Calculated properties

1. Hg2MoSe2 (P63/mmc): HSEsol volume per atom 21.8 Å^3/atom
2. mercury platinum fluoride HgPtF6 (No. 148): r2SCAN+rVV10 volume per atom 13.6 Å^3/atom